r2SCAN+rVV10 predicts that the (101) surface plane of SrZrTe₃ (Pnma) has a specific surface energy of 0.41 J/m².

r2SCAN meta-GGA predicts that the (21-30) surface of hexagonal ReB2 (P63/mmc) has a specific surface energy of 3.77 J/m².

r2SCAN meta-GGA predicts that the (101̄1) surface plane of Ag₂₄OS₇F₈ (R3) has a specific surface energy of 0.30 J/m².

r2SCAN meta-GGA gives the (101) surface plane of HfIrCu (Cmcm) a specific surface energy of 2.15 J/m².

r2SCAN meta-GGA gives the (110) surface plane of alpha-magnesium hydride a specific surface energy of 0.57 J/m².

r2SCAN meta-GGA gives the (111) surface plane of NaTl-type LiCd (Fd3̄m) a specific surface energy of 0.67 J/m².

r2SCAN meta-GGA predicts that the (101̄3) surface plane of LaMgNi₂Ge₂ (P3̄m1) (NM calculation) has a specific surface energy of 1.24 J/m².

r2SCAN+rVV10 predicts that the (102) surface of LiAgGa2Te4 (I-4) has a specific surface energy of 0.45 J/m².

r2SCAN+rVV10 gives the (01-12) surface of K2Si (R-3m) a specific surface energy of 0.26 J/m².

r2SCAN meta-GGA predicts that the (011̄8) surface plane of CuHf₄N₃ (R3̄m) has a specific surface energy of 1.65 J/m².

r2SCAN meta-GGA predicts that the (100) surface plane of Mg₂HgS₃ (Fdd2) has a specific surface energy of 0.52 J/m².

r2SCAN+rVV10 gives the (210) surface plane of L21 Ru₂FeSn a specific surface energy of 2.66 J/m².

DFT (PBEsol) predicts that the (010) surface plane of Sc₅Ge₄ (Pnma) has a specific surface energy of 1.32 J/m².

DFT (PBEsol) gives the (100) surface plane of Ni₇PdSi₈ (P1̄) (NM calculation) a specific surface energy of 1.91 J/m².

r2SCAN meta-GGA gives the (001) surface of GdMg2Co (Cmcm) a specific surface energy of 0.93 J/m².

r2SCAN meta-GGA gives the (301) surface plane of BiCu₃Ni₄O₁₂ (Im3̄) a specific surface energy of 1.32 J/m².

r2SCAN+rVV10 gives the (101) surface plane of Ba₂SnTe₃ (C2/c) a specific surface energy of 0.33 J/m².

r2SCAN+D4 predicts that the (201̄) surface plane of Bi₃SbTe₆ (Cm) has a specific surface energy of 0.36 J/m².

r2SCAN meta-GGA predicts that the (011̄5) surface plane of Ca₂Zn₇ (R3̄m) has a specific surface energy of 1.00 J/m².

r2SCAN meta-GGA predicts that the (100) surface plane of BaCu₂In₅ (Immm) has a specific surface energy of 0.66 J/m².

r2SCAN meta-GGA gives the (110) surface of Ag2AlBSe4 (I-4) a specific surface energy of 0.52 J/m².

r2SCAN meta-GGA gives the (101̄1) surface plane of Sr₂Rh₃Zn (R3̄m) a specific surface energy of 1.02 J/m².

r2SCAN meta-GGA gives the (001) surface plane of Y₁₇Bi₆ScO₃₆ (P1) (remark: may be polar) a specific surface energy of 1.10 J/m².

r2SCAN meta-GGA predicts that the (110) surface plane of Au₉Si₂O₈(NO₃) (P1) (remark: may be polar) has a specific surface energy of 0.12 J/m².

r2SCAN meta-GGA predicts that the (101) surface plane of Ho₂Ir₂Zn (Immm) has a specific surface energy of 1.53 J/m².

r2SCAN meta-GGA predicts that the (101̄) surface plane of SnGe₁₁N₁₆ (Pm) (remark: may be polar) has a specific surface energy of 1.88 J/m².

r2SCAN meta-GGA predicts that the (101) surface of Zn8Ge4Si4P15N (P1) (remark: may be polar) has a specific surface energy of 1.05 J/m².

r2SCAN meta-GGA gives the (102) surface of ErAgTe2 (P-421m) a specific surface energy of 0.44 J/m².

r2SCAN meta-GGA gives the (100) surface of Mg2GeN2 (P42/mbc) a specific surface energy of 1.17 J/m².

r2SCAN meta-GGA predicts that the (101̄4) surface plane of K₅BrCl₄ (R3̄m) has a specific surface energy of 0.26 J/m².

r2SCAN+rVV10 predicts that the (111) surface of ScGe3 (Cmcm) has a specific surface energy of 1.24 J/m².

r2SCAN meta-GGA gives the (213̄0) surface plane of AgCuGa₂O₄ (P6̄m2) a specific surface energy of 1.09 J/m².